We ran r2SCAN on La on Zr's site in amorphous Ru50Zr50 (mean over sites) (remark: a learned potential made the glass) and found that its QB(La) is 1.04 e, its VB(La) is 19.8 Å^3, its magnetic moment of La is 0 Bohr magnetons and its nearest-neighbour distance from La is 2.55 Å. When an La atom dissolved interstitially in amorphous Ta4N (relaxed from the largest voids, site-averaged) is calculated with r2SCAN (remark: a learned potential made the glass), the atoms-in-molecules (AIM) charge on La at the saddle of the easiest diffusion jump is 0.67 e, the Bader volume of La at the transition state of the easiest hop is 21.5 Å^3, the local magnetic moment of La at the transition state of the lowest-barrier jump is 0 Bohr magnetons and the nearest-neighbor distance of La at the saddle point of the lowest-barrier hop is 2.55 Å. We ran r2SCAN on La at a substitutional site (La_Au) in cubic Au (space group No. 225) and found that its net Bader charge of lanthanum is 1.64 e, its local magnetic moment on La is 0 Bohr magnetons, its Ω_rel is 17.2 Å^3 and its minimum La-Au distance is 3.03 Å.